Simulation summary

1. Pt2Al3 (space group P-3m1), N at a vacancy of Pt near Pt on Al's site, replacing one 1a Al atom: r²SCAN N offset from the closest perfect-lattice Pt site 1.29 Å